| formula | symmetry | case | method | surface energy [J/m2] |
|---|---|---|---|---|
| (101) MnTi2O4 surface | I4_1/a, #88 | - | r²SCAN+U+rVV10 | 1.61 |
| (001) Mo2NiP surface | P2_1/m, #11 | spin polarisation off | r2SCAN | 2.15 |